DFT results

ordered Hf0.5Zr0.5Cl3 (P312) by PBE+D3(BJ) → atomic volume 23.8 Å^3/atom
yttrium scandium aluminum nitride (YSc2AlN4) (I4/mmm), at p = 6 GPa by GGA-PBEsol → atomic volume 11.1 Å^3/atom